DFT results

| crystal | symmetry | system | functional | result |
|---|---|---|---|---|
| monoclinic HfS3 (hafnium trisulphide) | P21/m | ε_[100] = +1%, uniaxial | r²SCAN+D3(BJ) | energy relative to the unstrained cell 0.689 meV/atom; uniaxial stress, positive in tension 1.057 GPa |
| half-Heusler lithium zinc arsenide | - | ε_[110] = +2%, uniaxial | SevenNet-l3i5 (machine-learned potential) | energy relative to the unstrained cell 1.752 meV/atom; uniaxial stress, positive in tension 1.574 GPa |
| orthorhombic Ge1 Si7 | Pmm2 | ε_[001] = +1%, uniaxial | MACE-MPA-0 (machine-learned potential) | energy relative to the unstrained cell 0.541 meV/atom; uniaxial stress, positive in tension 0.844 GPa |
| Al3BP3As | Pmm2 | -0.5% biaxial strain in the (001) plane | GFN1-xTB (tight binding) | energy relative to the unstrained cell 0.350 meV/atom; mean in-plane stress, positive in tension -0.601 GPa |